* Cu3In3O8 (P2_1/c, no. 14): DFT-r2SCAN C11 302 GPa, C12 118 GPa, C13 114 GPa, C22 206 GPa, C23 103 GPa, C33 190 GPa
* IrMg4RhSi2 (P-6m2, no. 187): DFT-r2SCAN reflectance dip wavelength 620 nm, reflectance R(λ_dip) 47 %
* Mg4RuPtGe2 (P-6m2): DFT-r2SCAN closest Pt–Ge contact distance 2.48 Å, closest Ru–Ge contact distance 2.48 Å, closest Mg–Ge contact distance 2.87 Å, shortest Mg–Mg distance 2.87 Å
* Ca3Ge2Sr (Pmc2_1, no. 26): r2SCAN shifted to the HSE06 gap refractive index along the a axis at 589 nm 4.32, real part of the refractive index for E ∥ b at 589 nm 5.21, refractive index along the c axis at 589 nm 4.75